First-principles data

formula & space group & case & theory & result \\
\hline
La3CuSnS7 & P63 & (10-10) surface & r2SCAN meta-GGA & surface energy γ 0.60 J m-2 \\
SnLa₂S₅ & #55 & - & HSE06 hybrid DFT & calculated band gap 0.58 eV \\
W₃Ta₄As₂ & #139 & - & r2SCAN meta-GGA & area-averaged γ of the equilibrium crystal shape (ECS) 0.56 J m-2; Wulff area fraction of the main facet family 83 %; flatness of the Wulff polyhedron 9.68; elongation ratio of the Wulff shape 1; sphericity of the equilibrium crystal shape 0.45 \\
FeTaSb7(BF4)7F36 & Pm & - & r²SCAN+rVV10 & density 3.86 g/cm^3; formation energy ΔEcp relative to the most competing phases 50 meV per atom; E_coh 4.35 eV/atom \\